Task: estimate the DD-PBE0 on HSE06 geometries result for a substitutional Zr impurity at the Al site paired with a substitutional Ca impurity at the Al site (Zr$_{\mathrm{Al}}$–Ca$_{\mathrm{Al}}$) in alpha-Al$_{2}$O$_{3}$ (charge -1, spin 1/2, about C3 symmetry, nucleus: Al with 6 O at 1.81 to 2.00 Å, 2.89 Å from the atom with the most spin, mean of 3 alike) (remark: the isotropic part lacks core polarization).
Answer: isotropic ²⁷Al HFCC 5.62 MHz and axial part b of the aluminum-27 hyperfine interaction (A∥ = A$_{iso}$ + 2b) 0.52 MHz

Q: What does DD-PBE0 on HSE06 geometries give for a Ga vacancy paired with a substitutional S impurity at the As site (V$_{\mathrm{Ga}}$–S$_{\mathrm{As}}$) in GaAs (charge 0, spin 1, about Cs symmetry, nucleus: As with 3 Ga at 2.44 to 2.47 Å, 3.61 Å from the atom with the most spin) (remark: the ground state is unsure)?
A: The ⁷⁵As nuclear quadrupole coupling constant is 43.5 MHz and the spin density integrated over the atom's Voronoi cell is 0.242 electrons.

Task: estimate the rev-vdW-DF2 result for the splitting of SiH$_{2}$OH* into SiH$_{2}$* and OH* on the Mo$_{5}$Si$_{3}$(110) surface with silicon as the outermost layer (remark: not checked against measurements).
Answer: reaction energy with each species adsorbed separately 0.36 eV

Task: estimate the r²SCAN result for diffusion of interstitial Ar in AlTiN$_{2}$ (I4$_{1}$/amd) (Ar kicks out a host N in its rest configuration, highest-energy saddle point for 3D diffusion, 2×Al, 4×N and 2×Ti around Ar, displaced host N).
Answer: shortest Ar-Al interatomic distance 2.08 Å, shortest Ar-N interatomic distance 2.12 Å, shortest Ar-Ti interatomic distance 2.20 Å and Ar–vacancy distance (vacancy on the nearest ideal N site) 0.82 Å

Task: estimate the HSE06-D3(BJ)//r2SCAN+rVV10 result for the reaction N-H* + BCl3 → N-BCl2* + HCl (first ligand exchange) on α-cristobalite SiO2(101) with 4.9 NH2 per nm² (1.63 nm² cell) (remark: not checked against measurements; the surface is metastable, as it has a lower form).
Answer: binding energy of the reactant to the surface (negative if bound) -1.72 eV, E(separated products) − E(separated reactants) -0.65 eV, reaction energy ΔE at the best site sampled, with reactants and products at infinite separation -0.73 eV, energy of reaction with all products still adsorbed, relative to the isolated reactants -1.23 eV and volatile by-product desorption energy 0.58 eV

Q: What does RPBE + harmonic transition-state theory on rescaled r2SCAN geometries and vibrations give for diffusion of interstitial O in Ta$_{2}$C (P$\bar{3}$m1) (fastest direction, in the (001) plane, at 1 bar O$_{2}$, assuming a dilute solution and no compound formation) (remark: not checked against measurements; one saddle of the network is mostly a move of host atoms, with an assumed prefactor; beyond the dilute limit, so only a formal value)?
A: The log₁₀ of the permeability Φ (atoms m⁻¹ s⁻¹) at 100 °C is 18.0, the log₁₀ of the permeability Φ (atoms m⁻¹ s⁻¹) at 400 °C is 17.8 and the log₁₀ of the permeability Φ (atoms m⁻¹ s⁻¹) at 800 °C is 17.7.

Q: What does binary-encounter-Bethe (BEB) theory on Hartree-Fock orbitals with an ωB97M-V threshold give for gaseous LaCp2H (name: bis(cyclopentadienyl)hydridolanthanum) (remark: not checked against measurements)?
A: The maximum total electron ionization cross section σ$_{max}$ is 27.7 Å² and the incident electron energy at maximum ionization cross section is 70 eV.

Q: What does DD-r2SCAN give for a substitutional Ti impurity at the Hf site paired with a substitutional Ba impurity at the Hf site (Ti$_{\mathrm{Hf}}$–Ba$_{\mathrm{Hf}}$) in m-HfO$_{2}$ (lowest-energy structure taken separately for each charge) (remark: the supercell may bias an open shell's anisotropy; not checked against measurements)?
A: The lowest of the three principal elastic dipole components, charge -3, Fermi level pinned to the VBM (positive = lattice dilation) is 18.3 eV, the median eigenvalue of P$_{ij}$ for q = -3 and E$_{F}$ = E$_{v}$ (positive = lattice expansion) is 22.9 eV and the highest elastic dipole principal value for the defect with charge -3, Fermi level at the top of the valence band (expansion positive) is 45.9 eV.

Task: estimate the r2SCAN+rVV10 result for the reaction Ga (adatom) + Si (top layer) → Ga (top layer) + Si (adatom) (an adatom's exchange into the top layer) on clean Si$_{0.75}$Ge$_{0.25}$(001)-(2×1) strained to Si (−1.0%) (cell cross-section 2.36 nm² parallel to the surface) (remark: a bare dimer is flat rather than buckled in some state; one random arrangement of the alloy).
Answer: change in activation barrier due to zero-point energy -0.02 eV and ΔZPE of reaction 0.00 eV

Task: estimate the ωB97M-V/C-PCM//B3LYP-D4 result for aqueous hydrolytic cleavage of the Si–Si bond of SiH$_{3}$–SiH$_{3}$ by water, a molecular cluster model of silicon (no further explicit solvent waters, etchant at 1 M, direct pathway, no adduct) (remark: this method missed its lab check).
Answer: transition-state Gibbs energy measured from the separated reactants, for formation of the Si-O bond, breaking of the Si-Si bond and transfer of H, 25 °C 177.0 kJ/mol and ΔG(separated reactants → product complex) at 25 °C -62.8 kJ/mol

Task: estimate the r2SCAN with a full core hole result for an O atom (neighbours In at 2.05 Å (which has 5 O), Zn at 2.16 Å (5 O), In at 2.28 Å (6 O), In at 2.29 Å (6 O)) in amorphous In-Ga-Zn oxide (In:Ga:Zn = 2:1:3) (defect-free, quenched sample 6, 1 eV broadening, energy scale calibrated to ZnO's measured peak) (remark: such values missed their lab check; a learned potential made the glass).
Answer: leading-edge position of the O K-edge XAS at σ$_{abs}$ = 0.25 Mb 531.13 eV, normalized first moment of the O K-edge XAS spectrum over 528–548 eV 538.06 eV, photon energy of the 1st of 2 absorption maxima at the oxygen K edge 532.9 eV and O K-edge photoabsorption peak location (no. 2 of 2) 539.9 eV

Task: estimate the TASK on r2SCAN+rVV10 geometries result for manganese-doped 2H-MoSe$_{2}$ (P63/mmc) at a doping level of 6.7×10²⁰ atoms/cm³ (4.17% Mo-site substitution) (bulk vdW solid, neutral dopant array, undoped-host lattice parameters from r2SCAN+rVV10, site point group mm2, SOC off) (remark: not checked against measurements; another form is close in energy, and other methods may prefer it).
Answer: shift of the conduction band minimum on doping, referenced to the host atomic cores 0.015 eV, retained spectral weight at the conduction band minimum (CBM) 76 %, percentage contribution of manganese to the conduction band minimum (CBM) 0.3 % and CBM spin splitting (minority − majority) -0.091 eV